Computed values

## orthorhombic caesium trifluoride (Cmcm)
r²SCAN results
magnetic moment: 0.00 μB/atom